DFT results

- ordered Hf0.5Zr0.5O2 (P2_12_12_1): PBEsol mixing energy relative to HfO2 and ZrO2 in the Pbca structure 0.869 meV/atom